First-principles data

| crystal | space group | system | theory | remark | ω_max(Γ) [cm⁻¹] |
|---|---|---|---|---|---|
| Bi2O5Ti | Cmc21, orthorhombic | - | GGA-PBEsol | without LO-TO splitting | 834 |
| BeHgS2 | I-42d, tetragonal | - | MACE-MPA-0 (machine-learned potential) | without LO-TO splitting | 458 |
| hcp ruthenium | P63/mmc, hexagonal | under uniaxial strain of +2% in the [1-100] direction, other dimensions fixed | r²SCAN | without LO-TO splitting | 251 |
| Ba2CaCl6 | P-62m, hexagonal | - | PET-OMat-S (machine-learned potential) | without LO-TO splitting | 224 |
| Sn5Sr | P6/mmm, hexagonal | - | HSE | without LO-TO splitting | 141 |
| Pd2InGa | P4/mmm | - | optB88-vdW | without LO-TO splitting | 164 |
| In2NP | P3m1 | - | SevenNet-0+D3(BJ) (machine-learned potential) | without LO-TO splitting | 474 |
| CuIr2Y2 | Immm, orthorhombic | under uniaxial strain of -4.5% in the [010] direction, other dimensions fixed | MACE-MPA-0 (machine-learned potential) | without LO-TO splitting | 221 |
| Pb4SSe2Te | Pm, monoclinic | - | PET-OMat-S (machine-learned potential) | without LO-TO splitting | 173 |
| WSi | P213 | on the lattice of CrSi | HSE | without LO-TO splitting | 597 |
| CoNi3Sc6Zn2 | I4mm, tetragonal | - | MACE-MPA-0 (machine-learned potential) | without LO-TO splitting | 216 |
| AsBaO6Sb | P312, trigonal | at a pressure of 4 GPa | SevenNet-l3i5+D3(BJ) (machine-learned potential) | without LO-TO splitting | 701 |
| Ba2Cu2SSeTe | Cm, monoclinic | +1% (001) biaxial strain | GGA-PBEsol | without LO-TO splitting | 266 |
| CdSn4Te5 | I4/m, tetragonal | - | r²SCAN | without LO-TO splitting | 106 |
| bismuthinite (bismuth sulfide) | Pnma, orthorhombic | [010], [100] shear strain component = +3.6% | rVV10 | without LO-TO splitting | 280 |
| O4Pb2Ta | I4/mmm, tetragonal | at a pressure of 2 GPa | HSE | without LO-TO splitting | 569 |